{"compound": "polar o-ZrO2 co-doped on the cation sublattice with Sc (12.5%) and Mo (6.25%)", "system": "stress-free, one quasi-random Zr26Sc4Mo2O64 cell, uniform polarization reversal through the tetragonal structure", "method": "DFT-r2SCAN", "remark": "not checked against measurements", "barrier height for polarization switching [meV per formula unit]": 17.6, "E_reversed − E_initial (dopants fixed in place) [meV per formula unit]": 1.5, "switched charge density along c divided by two (P_s) [μC/cm²]": 43.9}
{"compound": "initially bare Ge(100), with buckled dimers (p(2×2)), then modified (added O: 6.3 per nm²)", "system": "recoil ejection of GeO from the surface, kick along the outward normal to the group GeO as a whole with ligands that it shared with its neighbours, which has 1 Ge-O and 1 O-Ge bonds to the surface and whose Ge is outermost, 1.28 nm² cell at 0 K, one trajectory after a recoil of 7.037 eV", "method": "r²SCAN molecular dynamics", "largest substrate-atom displacement u_max at the instant the emitted GeO gets clear [Å]": 0.99}